According to r²SCAN+rVV10, C8H9NO2S (P-1) has a DOS effective mass md* of the conduction band of 4.7 m_0, a Nc at 300 K of 2.5e+20 cm⁻³, a ΔE to next CB of 0.11 eV, a mh of 11 m_0, a m*_DOS,h of 10 m_0 and an effective density of states for holes at T = 300 K of 8.4e+20 cm⁻³.
According to r²SCAN+rVV10, monoclinic Tl2UO2Cl4 (No. 12) has a DOS effective mass md* of the conduction band of 33 m_0, a Nc at 300 K of 4.7e+21 cm⁻³, a ΔE to next CB of 0.11 eV, a mh of 1.7 m_0, a m*_DOS,h of 2.9 m_0 and an effective density of states for holes at T = 300 K of 1.3e+20 cm⁻³.
According to DFT-r2SCAN, rhombohedral AuF3 (No. 167) has a DOS effective mass md* of the conduction band of 2.6 m_0, a Nc at 300 K of 1e+20 cm⁻³, an energy difference from the first conduction band to the next with the same spin of 1.75 eV, a mh of 0.29 m_0, a m*_DOS,h of 3.2 m_0 and an effective density of states for holes at T = 300 K of 1.5e+20 cm⁻³.
According to r²SCAN+rVV10, Sn(PF6)F (P1) has a DOS effective mass md* of the conduction band of 1.6 m_0, a Nc at 300 K of 5.2e+19 cm⁻³, a ΔE to next CB of 0.42 eV, a mh of 6.3 m_0, a m*_DOS,h of 7.4 m_0 and an effective density of states for holes at T = 300 K of 5.1e+20 cm⁻³.